Calculated properties

| Formula | Case | Theory | IAO net charge q(Ag) [e] | Mean intrinsic atomic orbital charge per imidazole ligand [e] |
|---|---|---|---|---|
| [Ag(C3H3N2)2]⁻(aq) | linear, singlet, ligand bound by 2 ring N; ligand, in any protonation state: imidazole | ωB97M-V/SMD//B3LYP-D4 with no outer waters | 0.60 | -0.80 |